Q: What does PET-OMat-S (machine-learned potential) give for In_Al[0] (next to 3 N and 1 P) in Al3In3N4P2 (space group P3m1) (relative to the pure elements, supercell of 36 atoms)?
A: The formation energy is 0.95 eV.

Q: What does r²SCAN give for Hf9In10Ta3 (space group C2/m) (remark: doubtful: it includes the strain energy of another functional's geometry)?
A: The energy of mixing from Ta6In5 and Hf6In5 in the P63/mmc structure is -19.25 meV/atom.